Computed values

The Ge–H complex (Ge(Al)–H(i)) in corundum (Al2O3) (defect charge +1, electron spin 1/2, point symmetry ~C1) was studied in PBEsol on HSE06 geometries (remark: this charge is never the stable one), where its sum of Al atomic spin populations equals 0.03 electrons, its sum of Ge atomic spin populations equals 0.39 electrons, its sum of H atomic spin populations equals 0.01 electrons and its sum of O atomic spin populations equals 0.57 electrons.